Computed values

* a-SiO2 with a surface OH coverage of 4.1 per nm², reaction [C4H12NSi]* + Ru(PhEt)(Et-chd) → [C4H12NSi]Ru(PhEt)* + Et-chd (Ru(PhEt)(Et-chd) = (1-ethyl-1,4-cyclohexadiene)(ethylbenzene)ruthenium) at a full inhibitor layer of bis(dimethylamino)dimethylsilane (bound by SiMe2(NMe2)2 + H* → SiC4H12N* + C2H7N; 2.1 per nm²), less one molecule per cell,, 1.45 nm² cell, gas at 10 Pa: transition-state theory on optB88-vdW//r2SCAN+rVV10 (remark: not checked against measurements; a spectator ligand has slipped on or left its metal; from a constrained structure, not a true saddle; one patch of a glass that a learned potential made; the reference layer relaxed to a lower form; the slab has a lower form; the true top may be higher; with estimated vibrations) log10 of the forward rate constant from the adsorbed state (s⁻¹) at 250 °C -22.9
* wz-CoO(0001) with 5.7 bridging OH nm⁻², as a model of the native oxide on cobalt, reaction H2 → H* + H*, 1.40 nm² cell, gas at 10 Pa: transition-state theory on rev-vdW-DF2//r2SCAN+rVV10 (remark: r2SCAN+rVV10 missed its lab check on barriers; this method nearly closes the oxide's gap; with estimated vibrations) log10 of the forward rate constant from the adsorbed state (s⁻¹) at 250 °C 8.2
* bare Mo(110) surface, reaction [C2H5O]* + Ru(tmm)(CO)3 → [C2H5O]Ru(tmm)(CO)2* + CO (Ru(tmm)(CO)3 = tricarbonyl(trimethylenemethane)ruthenium) at a full inhibitor layer of ethanol (bound by EtOH → C2H5O* + ½ H2; 5.9 per nm²), less one molecule per cell,, 1.54 nm² cell, gas at 10 Pa: transition-state theory on rev-vdW-DF2//r2SCAN+rVV10 (remark: not checked against measurements; a lower path may exist; from a constrained structure, not a true saddle; the reference layer relaxed to a lower form; the top may be a constrained point on the way into the layer; with estimated vibrations) log10 of the forward rate constant from the adsorbed state (s⁻¹) at 250 °C 4.2
* amorphous Al2O3 with 7.2 OH per nm², reaction O-H* + Mo(MeCp)(CO)2(NO) → O-Mo(CO)2(NO)* + MeCpH (Mo(MeCp)(CO)2(NO) = dicarbonyl(methylcyclopentadienyl)(nitrosyl)molybdenum) at a full inhibitor layer of (dimethylamino)trimethylsilane (bound by SiMe3(NMe2) + H* → SiC3H9* + C2H7N; 2.7 per nm²), less one molecule per cell,, 1.11 nm² cell, gas at 10 Pa: transition-state theory on HSE06-D3(BJ)//r2SCAN+rVV10 (remark: not checked against measurements; an unconfirmed saddle; one patch of a glass that a learned potential made; the slab has a lower form; with estimated vibrations) log10 of the forward rate constant from the adsorbed state (s⁻¹) at 250 °C -2.0
* amorphous HfO2 with 6.7 OH per nm², reaction TiCl4 → TiCl3* + Cl*, 1.19 nm² cell, gas at 10 Pa: transition-state theory on optB88-vdW//r2SCAN+rVV10 (remark: r2SCAN+rVV10 missed its lab check on sticking probabilities; a lower path may exist; a proton moves first, over the path's highest saddle; includes a surface proton's move; one patch of a glass that a learned potential made; other bonds change too; the adsorbed molecule has a nearly broken bond) log10 of the forward rate constant from the adsorbed state (s⁻¹) at 250 °C 6.4
* amorphous Si3N4 with 4.3 NH2 and 4.3 NH per nm², reaction Hthd → thd* + H* (by O-H scission, opening one of the surface's Si-N bonds; Hthd = 2,2,6,6-tetramethyl-3,5-heptanedione (enol)), 2.33 nm² cell, gas at 10 Pa: transition-state theory on optB88-vdW//r2SCAN+rVV10 (remark: r2SCAN+rVV10 missed its lab check on sticking probabilities; its edge-sharing tetrahedra may be unusually reactive; one patch of a glass that a learned potential made; the slab has a lower form; with estimated vibrations) log10 of the forward rate constant from the adsorbed state (s⁻¹) at 250 °C 6.8
* bare W(110), reaction OctPO3H2 → C8H18O3P* + H* (by C-H scission; OctPO3H2 = octylphosphonic acid), 1.48 nm² cell, gas at 10 Pa: transition-state theory on optB88-vdW//r2SCAN+rVV10 (remark: r2SCAN+rVV10 missed its lab check on sticking probabilities; crowded by its periodic images; with estimated vibrations) log10 of the forward rate constant from the adsorbed state (s⁻¹) at 250 °C 5.7
* bare Ru(0001) surface, reaction [C6H17N2Si]* + Ti(NMe2)4 → NMe2* + [C6H17N2Si]Ti(NMe2)3* (Ti(NMe2)4 = tetrakis(dimethylamido)titanium) at a full inhibitor layer of bis(dimethylamino)dimethylsilane (bound by SiMe2(NMe2)2 → SiC6H17N2* + ½ H2; 1.9 per nm²), less one molecule per cell,, 1.57 nm² cell, gas at 10 Pa: transition-state theory on optB88-vdW//r2SCAN+rVV10 (remark: not checked against measurements; from a constrained structure, not a true saddle; with estimated vibrations) log10 of the forward rate constant from the adsorbed state (s⁻¹) at 250 °C -16.6
* a-TiO2 with a surface OH coverage of 4.1 per nm², reaction [C4H10O3P]H* + Hf(NMe2)4 → [C4H10O3P]Hf(NMe2)3* + HNMe2 (Hf(NMe2)4 = tetrakis(dimethylamido)hafnium) at a full inhibitor layer of butylphosphonic acid (bound by BuPO3H2 + OH* → PC4H10O3* + H2O; 3.4 per nm²), 1.46 nm² cell, gas at 10 Pa: transition-state theory on optB88-vdW//r2SCAN+rVV10 (remark: not checked against measurements; from a constrained structure, not a true saddle; one patch of a glass that a learned potential made; with estimated vibrations) log10 of the forward rate constant from the adsorbed state (s⁻¹) at 250 °C 10.3, log10 of the back-reaction rate constant in s⁻¹ at 250 °C 5.1, log10 of the reaction probability per surface collision at 250 °C 0.0
* Cu2O(100) with 5.6 bridging OH per nm² (a model of copper's native oxide), carrying the product of Mo(CO)6 → Mo(CO)5* + CO, reaction Mo(CO)5* + H2 → Mo(CO)4(H2)* + CO, 1.43 nm² cell, gas at 10 Pa: transition-state theory on optB88-vdW//r2SCAN+rVV10 (remark: not checked against measurements; a lower path may exist; the ligand could probably leave far faster unaided) log10 of the forward rate constant from the adsorbed state (s⁻¹) at 250 °C 1.2
* bare Cu(111), reaction Hf(MeCp)2Me(OMe) → Hf(MeCp)2(OMe)* + Me* (Hf(MeCp)2Me(OMe) = methoxo(methyl)bis(methylcyclopentadienyl)hafnium) at a full inhibitor layer of acetic acid (bound by AcOH → C2H3O2* + ½ H2; 6.7 per nm²), 1.48 nm² cell, gas at 10 Pa: transition-state theory on optB88-vdW//r2SCAN+rVV10 (remark: not checked against measurements; a higher saddle may lie on the way; a lower path may exist; an unconfirmed saddle; its electronic state is in doubt; the inhibitors move aside, over an unknown barrier; with estimated vibrations) log10 of the forward rate constant from the adsorbed state (s⁻¹) at 250 °C -13.8
* AlN(0001) with 3/4 ML NH2 and 1/4 ML NH3 on the top-layer Al atoms, reaction MoCl5 → MoCl4(NH)* + Cl* (in which its Mo-Cl bond parts, with what it took from the surface in brackets), 1.00 nm² cell, gas at 10 Pa: transition-state theory on HSE06-D3(BJ)//r2SCAN+rVV10 (remark: r2SCAN+rVV10 missed its lab check on sticking probabilities; includes a surface proton's move; other bonds change too; the polar slab has an unscreened field; with estimated vibrations) log10 of the forward rate constant from the adsorbed state (s⁻¹) at 250 °C -2.3
* amorphous Ta2O5 with 4.7 OH per nm², reaction C3H9Si* + H2O → C3H10OSi + H* at a full inhibitor layer of (dimethylamino)trimethylsilane (bound by SiMe3(NMe2) + H* → SiC3H9* + C2H7N; 3.9 per nm²), 1.27 nm² cell, gas at 10 Pa: transition-state theory on ωB97M-V//r2SCAN+rVV10 (remark: r2SCAN+rVV10 missed its lab check on layers' densities and losses; a higher saddle may lie on the way; one patch of a glass that a learned potential made; the slab has a lower form; with estimated vibrations) log10 of the forward rate constant from the adsorbed state (s⁻¹) at 250 °C -4.0
* Si(100)-2×1:Cl, with a single Cl on every dimer atom, reaction PH2(tBu) → PH(tBu)* + H* (opening one of the surface's Si-Si bonds; PH2(tBu) = (tert-butyl)phosphine), 1.18 nm² cell, gas at 10 Pa: transition-state theory on optB88-vdW//r2SCAN+rVV10 (remark: r2SCAN+rVV10 missed its lab check on sticking probabilities; with estimated vibrations) log10 of the forward rate constant from the adsorbed state (s⁻¹) at 250 °C -2.8
* TiN(100) (clean surface), reaction Ru(chd)(CO)3 → C9H7O3Ru* + H* (by C-H scission, on the surface's metal atoms; Ru(chd)(CO)3 = tricarbonyl(1,3-cyclohexadiene)ruthenium) at a full inhibitor layer of acetylacetone (enol) (bound by Hacac → C5H7O2* + ½ H2; 3.4 per nm²), 1.78 nm² cell, gas at 10 Pa: transition-state theory on rev-vdW-DF2//r2SCAN+rVV10 (remark: not checked against measurements; from a constrained structure, not a true saddle; its electronic state is in doubt; with estimated vibrations) log10 of the forward rate constant from the adsorbed state (s⁻¹) at 250 °C -36.6
* model native oxide of Mo: a-MoO3, 4.1 OH nm⁻², reaction MoCl5 → MoCl4* + Cl* at a full inhibitor layer of butanethiol (bound by BuSH + OH* → C4H9S* + H2O; 4.1 per nm²), less one molecule per cell,, 1.46 nm² cell, gas at 10 Pa: transition-state theory on HSE06-D3(BJ)//r2SCAN+rVV10 (remark: not checked against measurements; a structure isn't fully relaxed; from a constrained structure, not a true saddle; its electronic state is in doubt; may be too low, as electrons probably enter the slab's coarsely sampled conduction band; one patch of a glass that a learned potential made; with estimated vibrations) log10 of the forward rate constant from the adsorbed state (s⁻¹) at 400 °C 5.6